MgCd2Se2S (Cmc21) / DD-r2SCANH with spin-orbit coupling / DD-r²SCANH direct–fundamental gap difference Eg,dir − Eg: 0.00 eV
Zn2GeSe4 (I-42m) / DD-r2SCANH with spin-orbit coupling / DD-r²SCANH direct–fundamental gap difference Eg,dir − Eg: 0.00 eV
chalcopyrite silver thioaluminate (I-42d) / DD-r2SCANH with spin-orbit coupling / DD-r²SCANH direct–fundamental gap difference Eg,dir − Eg: 0.00 eV
Y3Sc2Ga3O12 (Ia-3d) / DD-r2SCANH with spin-orbit coupling / DD-r²SCANH direct–fundamental gap difference Eg,dir − Eg: 0.00 eV
MgHgSe2 (I-42d) / DD-r2SCANH with spin-orbit coupling / DD-r²SCANH direct–fundamental gap difference Eg,dir − Eg: 0.00 eV
BaPdS2 (Cmcm) / DD-r2SCANH with spin-orbit coupling / DD-r²SCANH direct–fundamental gap difference Eg,dir − Eg: 0.00 eV
CsYP4O12 (C2/c) / DD-r2SCANH with spin-orbit coupling / DD-r²SCANH direct–fundamental gap difference Eg,dir − Eg: 0.04 eV
LiBe2GaTe4 (I-42m) / DD-r2SCANH with spin-orbit coupling / DD-r²SCANH direct–fundamental gap difference Eg,dir − Eg: 0.87 eV